DFT results

A metal with a share of the trapped electrons at an O vacancy holding one H (charge -1; with two electrons trapped on metals) in amorphous indium gallium zinc oxide with an atomic ratio of In:Ga:Zn = 2:1:3 was studied in r2SCAN ΔSCF (remark: not checked against measurements; a learned potential made the glass; without the cell's charged background, about 0.2 eV higher per unit of positive charge; most sites may ionize in a larger cell; some sites aren't minima in HSE06; some sites include a lasting rearrangement of the glass; most sites are probably less stable than at charge +1), where its Zn 2p binding energy minus its mean value in the defect-free film (averaged over 10 Zn sites) equals 0.00 eV, its lowest shift in Zn 2p core-electron binding energy (ΔCEBE) among 10 zinc sites, measured from the zinc mean in the defect-free film equals -0.40 eV and its shift in Zn 2p core-electron binding energy (ΔCEBE) from the Zn average of the film without defects, maximum of 10 zinc sites equals 0.56 eV.